First-principles data

When the reaction O-H* + O-W(NtBu)2(NMe2)* → (O)2W(NtBu)2* + HNMe2 (later ligand exchange; following O-H* + W(NtBu)2(NMe2)2 → O-W(NtBu)2(NMe2)* + HNMe2; the grafted W is bonded to one O and one OH of the surface) on amorphous InGaZnO4 surface bearing 6.9 OH groups per nm² (1.16 nm² cell) is calculated with ωB97M-V//r2SCAN+rVV10 (remark: not checked against measurements; one patch of a glass that a learned potential made), the net reaction energy to the desorbed, separated products is 0.28 eV and the reaction energy ΔE before by-product desorption, products adsorbed is 0.65 eV.

We ran PBEsol on a 4-atom Au cluster on Ru(0001), with a full layer of H in fcc hollows (lowest form found, unreacted with the surface) (remark: the same calculation in r2SCAN+rVV10 missed its lab check; rests on an intact structure that is metastable against reacting with the surface) and found that its energy gain per atom on clustering of isolated adatoms (positive if clustering is favourable) is 0.65 eV, its E_(N−1) + E_1 − E_N (adsorbed clusters and isolated adatom) is 0.96 eV and its splitting energy into 2-atom + 2-atom adsorbed clusters is 2.36 eV.

When a 4-layer stack of BN in Ab Bc Ab Bc stacking (sites lettered from the bottom, anions in capitals, in an applied vertical field D/ε0, positive upward, atoms held fixed) is calculated with LDA (remark: not checked against measurements), the frozen-ion polarizability normal to the layers per area divided by the vacuum permittivity ε_0 (slope of potential jump vs. field) is 8.34 Å.

We ran r2SCAN+rVV10 with HSE06 band edges on As on the Te site in rhombohedral bismuth(III) telluride (on the 6c site with 3 Bi + 2 Te neighbours at a mean 3.36 Å) (remark: this method missed its lab check) and found that its upper limit of the stable charge-state range is 0.00 e and its lower limit of the stable charge states is -1 e.

When gaseous GaBr3⁻ (doublet, anion of: gallium tribromide) is calculated with ωB97X-D3(BJ), the Hirshfeld partial charge on gallium is 0.10 e, the per-atom Br Hirshfeld charge is -0.37 e, the Hirshfeld atomic spin population of gallium is 0.64 and the Hirshfeld atomic spin population of each Br is 0.12.

We ran rev-vdW-DF2//r2SCAN+rVV10 on the reaction Al(CH3)3* → Al vacancy + Al(CH3)3(g) at a top Al atom (originally bonded to 5 F) on amorphous AlF3 (1.39 nm² cell) (remark: not checked against measurements; a state may be metastable; one site of one small amorphous model) and found that its etch product desorption energy is 1.79 eV.

When interstitial F at the coincidence interface of tetragonal MoSi2(110) with Si-terminated 3C-SiC(111) (one solute atom per 0.71 nm², matched at 4:9 surface cells, rotated by 0.1°, SiC strained by -2% and -2.3%) is calculated with r2SCAN (remark: this method missed its lab check; an idealized interface, with no sites tried inside the SiC; includes a transfer of charge that parted faces wouldn't have), the Δ(2γ_int) per solute atom in the Rice-Wang model, solute on the SiC fracture surface (negative = embrittling) is -3.39 eV and the change in interfacial work of separation ΔW_sep per area, solute on the SiC side after fracture is -0.77 J/m².

We ran r2SCAN ΔSCF on the complex formed by Sn on a lattice site and the Si self-interstitial in silicon-I (charge +2, atom: Si with 9 Si at 2.47 to 2.83 Å and 1 Sn at 2.84 Å, part of the defect) (remark: such values missed their lab check; one k-point can split like atoms by about 0.3 eV; the frozen core may make Si's shifts 10 to 20% too large) and found that its Si 2p core-level shift (CLS) referenced to the ideal bulk crystal is 1.87 eV, its initial-state Si 2p binding-energy shift with respect to the pristine crystal is 1.95 eV and its final-state relaxation contribution to the Si 2p BE shift from the perfect-lattice value is -0.08 eV.

We ran PBEsol ΔSCF on r2SCAN geometries on the complex formed by Al on the Zr site and H at an interstitial site in baddeleyite (zirconium oxide) (charge 0, atom: O with 3 Zr at 2.06 to 2.13 Å, 2.9 Å from the defect) (remark: such values missed their lab check) and found that its oxygen 1s core-electron binding energy minus its value at the same site in the defect-free lattice is -0.54 eV and its O 1s XPS chemical shift vs. the mean of all oxygen sites in the defect-free crystal is -0.32 eV.

We ran LDA on a rutile-based superlattice of TiO2 and SiO2 layered parallel to the (100) plane (5 and 1 cation planes in turn, stress-free, space group P2/m, the ideal rutile cell's axes) (remark: not checked against measurements) and found that its lattice constant a is 4.516 Å, its unit-cell dimension b is 4.477 Å, its c is 2.875 Å, its volume per formula unit is 29.07 Å^3 and its maximum lattice angle deviation from 90° is 0.4 deg.

We ran r2SCAN+rVV10 with HSE06 band edges on Na on Zn's site in ZnTe (F-43m) (in the growth that favours it most, with chemical potentials relative to the elements of -1.62 eV for Na and -0.99 eV for Zn) (remark: not checked against measurements) and found that its defect formation energy ΔH_D,q (q = -1, E_F = E_V) is 1.66 eV and its midgap formation energy is 0.50 eV.

We ran r2SCAN (VASP) on rhenium on an aluminum site at a coherent twin boundary (CTB) on (111) in aluminum (Al) (Fm-3m) (relative to its site in the bulk) (remark: not checked against measurements; the reference site may not be converged) and found that its site energy ΔE in a hexagonal (ABA) stacking environment, 0.0 Å from the central plane of the planar defect is -0.035 eV, its site energy at 2.3 Å from the fault center (cubic stacking) is 0.238 eV, its site energy at 4.6 Å from the fault center (cubic stacking) is 0.005 eV and its site energy at 6.9 Å from the fault center (cubic stacking) is 0.050 eV.